| formula | symmetry | case | method | remark | result |
|---|---|---|---|---|---|
| beta-gallium sesquioxide | C2/m, #12 | Mn_Ga, charge +1, spin 3/2, on the Ga site with 6 O at a mean 2.00 Å, about Cs symmetry, nucleus: O with 2 Ga at 1.87 Å and 1 Mn at 1.89 Å, 1.89 Å from the atom with the most spin | r2SCAN on HSE06 geometries | - | ¹⁷O quadrupole coupling constant 6.68 MHz; net unpaired spin inside the atomic Voronoi polyhedron 0.041 electrons |
| amorphous oxide with a metal composition of In:Ga:Zn = 1:1:2 | - | Zn atom (bonded to 4 O at 1.83 to 2.21 Å), defect-free, melt-quenched sample 1 | LAK on r2SCAN geometries | such values missed their lab check; a learned potential made the glass | ⁶⁷Zn quadrupolar coupling constant C_Q -35.4 MHz |